DFT results

LaPdO4 (space group P-1) by hybrid DFT (HSE06) → shear modulus (Hill average) 37.78 GPa, Young's modulus (Hill average) 99.35 GPa, Poisson's ratio (Hill average) 0.315, longitudinal speed of sound in a polycrystal 4.815 km/s, transverse speed of sound in a polycrystal 2.502 km/s, elastic Debye temperature 344.4 K
CaSc2Te3 (space group P-3m1) by DFT-PBEsol → resistivity times mean free path, ρλ (in the basal plane) 19.45 10⁻¹⁶ Ω m², resistivity times mean free path, ρλ (along c) 111.7 10⁻¹⁶ Ω m², Poisson's ratio (Hill average) 0.281, longitudinal speed of sound in a polycrystal 4.256 km/s, transverse speed of sound in a polycrystal 2.347 km/s, elastic Debye temperature 261.6 K